Simulation summary

Within HSE06 hybrid DFT, Al6P2As3Sb (space group No. 25) is found to have a computed bandgap energy of 1.27 eV. scheelite lanthanum niobate was studied in DFT (PBEsol), where its formation enthalpy equals -3.23 eV atom⁻¹.